Calculated properties

InAl₃N₃As (#6), 4 GPa by PBEsol (remark: without LO-TO splitting) => highest-frequency Γ mode without LO–TO splitting 727 1/cm
Cu₃AsTe₂Se₂ (#5) by SevenNet-l3i5 (machine-learned potential) => softest optical mode frequency at q = 0 (negative if unstable) 44.88 1/cm
MgIr₂Ga (#123) by PBEsol => enthalpy of formation -0.42 eV atom⁻¹
NaCdClBr2 (P21/m) by r2SCAN+D3(BJ)-ATM => effective mass of electrons 0.38 m₀